Calculated properties

- tetragonal CoMn in P4/mmm, #123: r2SCAN+SOC magnetic moment 0.54 μB/atom
- orthorhombic CaMgMn4O10 in Amm2, #38: HSE06 (remark: not the ground state) magnetic moment 0.75 μB/atom
- UPd5Al2 in I4/mmm: r2SCAN magnetic moment 0.31 μB/atom
- tetragonal Mn2Pt2PdNi in P4mm, #99: LDA (remark: doubtful: it relaxed to a cell whose proportions differ from the given one's by over 8%) magnetic moment 0.62 μB/atom
- gamma′-Ni3Al in Pm-3m, #221: PBEsol magnetic moment 0.17 μB/atom [experiment: saturation moment per atom 0.0563 μB (magnetization measurement)]
- trigonal VSn2Pt2S10 in P-3m1, #164: PBE0 magnetic moment 0.07 μB/atom
- orthorhombic PuCo2Si2 in Fmmm, #69, uniaxial strain ε = +1.5% along [100]: PBEsol magnetic moment 0.00 μB/atom
- tetragonal CoCuSn in I4mm, #107, under 8 GPa pressure: PBEsol+SOC magnetic moment 0.22 μB/atom
- monoclinic CsCr5Se8 in C2/m, #12, under 1.5 GPa pressure: r2SCAN magnetic moment 1.07 μB/atom
- tetragonal RuCoCuAl in P4mm, #99, shear strain of +4.5% between the [001] and [110] directions: rMS-RPBEl magnetic moment 0.47 μB/atom
- CoV in Pm-3m, -0.5% uniaxial strain along [110]: OFR2 magnetic moment 0.97 μB/atom
- orthorhombic NiFe3O6 in Cmmm, #65: HSE06 (remark: not the ground state) magnetic moment 0.80 μB/atom
- tetragonal U2Cu2In in P4/mbm, #127: rev-vdW-DF2+SOC (remark: not the ground state) magnetic moment 1.03 μB/atom
- ScU3Cu8Si8 in I4mm, +4.5% biaxial strain in the (001) plane, other dimensions held: HSE06 magnetic moment 0.33 μB/atom
- orthorhombic Mn2Co3Al in Cmmm, #65: r2SCAN magnetic moment 1.34 μB/atom
- tetragonal CrSO6 in P4/mmm, #123: LAK magnetic moment 0.27 μB/atom